{"formula": "bare monoclinic ZrO2(-111)", "case": "surface O atom (bonded to 2 Zr, and to Zn of the adsorbate; 0.1 Å above the adsorbate-free surface's top heavy atom; one of 2 alike) beside the adsorbed product of the step ZnEt* → Zn* + Et* (earlier: ZnEt2 dissociates at its bond to Et), coverage 0.75 per nm²", "xc": "r2SCAN+rVV10", "remark": "the product may have lower forms", "shortest O–Zr bond length [Å]": 2.10, "maximum O–Zr bond length [Å]": 2.22, "distance from surface O to the bonded Zn atom of the adsorbate [Å]": 1.83}